With r²SCAN+U, we obtain for MnAlZrO5 [P-1] (remark: the magnetic order is undecided) a total magnetic moment per atom of 0.25 μB per atom. With r2SCAN, we obtain for Ga5Al15O26 [R-3m] a total magnetic moment per atom of 0.00 μB per atom. Calculations on Ti3NbP5 (titanium niobium phosphide) [P3m1] with r²SCAN+rVV10 yield a total magnetic moment per atom of 0.00 μB per atom. Calculations on LiCu3O4 (lithium copper oxide) [C2/m] with r²SCAN+U yield a total magnetic moment per atom of 0.00 μB per atom. Calculations on Nb3Ge5 (niobium germanide) [P-4n2] with r2SCAN yield a total magnetic moment per atom of 0.00 μB per atom. Calculations on the Ni-Pt compound NiPt [R-3m] with r2SCAN (remark: the magnetic order is undecided) yield a total magnetic moment per atom of 0.56 μB per atom. Measurements on NiPt (disordered, Fm-3m) find a saturation moment per atom of 0.25 μB (disordered, vibrating sample magnetometer). Calculations on Cu2CdO4 [Fd-3m] with r²SCAN+U yield a total magnetic moment per atom of 0.57 μB per atom. With r2SCAN, we obtain for the Co-Ir compound Co6Ir [C2/m] a total magnetic moment per atom of 1.74 μB per atom. With r2SCAN, we obtain for CuZrNS [Pmn21] a total magnetic moment per atom of 0.00 μB per atom. With r²SCAN+U, we obtain for Na2AgCr2O8 (sodium silver chromium oxide) [C2/m] a total magnetic moment per atom of 0.00 μB per atom. Calculations on ScSn2SbS6 [P21/c] with HSE06+D3 yield a total magnetic moment per atom of 0.00 μB per atom. With r2SCAN, we obtain for NbCrC (niobium chromium carbide) [P4/nmm] a total magnetic moment per atom of 0.00 μB per atom. With HSE06, we obtain for Ti3O5 [Cmcm] a total magnetic moment per atom of 0.00 μB per atom. With r2SCAN, we obtain for YMn3C [Pm-3m] a total magnetic moment per atom of 0.00 μB per atom. With r2SCAN, we obtain for Y2RuO5 (yttrium ruthenium oxide) [Pnma] a total magnetic moment per atom of 0.00 μB per atom. Calculations on La2YGaO6 (lanthanum yttrium gallium oxide) [Cmc21] with r2SCAN yield a total magnetic moment per atom of 0.00 μB per atom. Calculations on Li2AgSiO4 [C2/c] with HSE06 yield a total magnetic moment per atom of 0.00 μB per atom. Calculations on the Ti-Mo-Fe compound Ti3MoFe4 [Im-3m] with r2SCAN yield a total magnetic moment per atom of 0.42 μB per atom. With r2SCAN, we obtain for Nb4Si (niobium silicide) [C2/m] a total magnetic moment per atom of 0.00 μB per atom. Calculations on Pd5Ag2Si3 (palladium silver silicide) [P4/mmm] with r2SCAN yield a total magnetic moment per atom of 0.00 μB per atom. With r²SCAN+rVV10, we obtain for AgBi2Te4 (silver bismuth telluride) [P3m1] a total magnetic moment per atom of 0.00 μB per atom. With r2SCAN, we obtain for LaSc2Ge3 (lanthanum scandium germanide) [C2/c] a total magnetic moment per atom of 0.00 μB per atom. Calculations on the Au-In-Sn compound AuIn2Sn [P-3m1] with PBEsol yield a total magnetic moment per atom of 0.00 μB per atom. With r2SCAN, we obtain for the Co-Ni-Ir compound CoNiIr2 [I-4m2] a total magnetic moment per atom of 0.00 μB per atom.